Calculated properties

[ωB97M-V//ωB97X-D3(BJ)] gaseous OsO3F, name: fluorotrioxoosmium: Os 5d weight in the excess-electron MO of the relaxed anion = 44 %, O 2p weight in the excess-electron MO of the relaxed anion = 35 %, Os 6s weight in the excess-electron MO of the relaxed anion = 13 %, F 2p weight in the excess-electron MO of the relaxed anion = 6 %, rms radius of the added electron's orbital at the anion equilibrium geometry = 1.5 Å
[ωB97M-V//ωB97X-D3(BJ)] gaseous OsCl3, name: osmium trichloride: Os 5d weight in the excess-electron MO of the relaxed anion = 55 %, Cl 3p weight in the excess-electron MO of the relaxed anion = 41 %, rms radius of the added electron's orbital at the anion equilibrium geometry = 1.9 Å
[ωB97M-V//ωB97X-D3(BJ)] gaseous OsF6, name: osmium hexafluoride: Os 5d weight in the excess-electron MO of the relaxed anion = 57 %, F 2p weight in the excess-electron MO of the relaxed anion = 40 %, rms radius of the added electron's orbital at the anion equilibrium geometry = 1.4 Å
[ωB97M-V//ωB97X-D3(BJ)] gaseous OsCp, name: (cyclopentadienyl)osmium (remark: a ground state's spin is unsure): Os 5d weight in the excess-electron MO of the relaxed anion = 59 %, C 2p weight in the excess-electron MO of the relaxed anion = 29 %, share of the attached electron's orbital in the relaxed anion not accounted for by the isolated atoms' occupied shells = 12 %, rms radius of the added electron's orbital at the anion equilibrium geometry = 1.9 Å
[ωB97M-V//ωB97X-D3(BJ)] gaseous OsBr2, name: osmium dibromide: Os 5d weight in the excess-electron MO of the relaxed anion = 100 %, rms radius of the added electron's orbital at the anion equilibrium geometry = 1.1 Å
[ωB97M-V//ωB97X-D3(BJ)] gaseous OsMe4, name: tetramethylosmium: Os 5d weight in the excess-electron MO of the relaxed anion = 70 %, C 2p weight in the excess-electron MO of the relaxed anion = 19 %, H 1s weight in the excess-electron MO of the relaxed anion = 6 %, rms radius of the added electron's orbital at the anion equilibrium geometry = 1.7 Å